## LuNiP [I4_1md]
DFT (r2SCAN) results
compression modulus: 143 GPa

## Fe(OH)2Cl·H2O [P1]
r2SCAN+rVV10 results
cell volume per atom: 9.7 Å³ per atom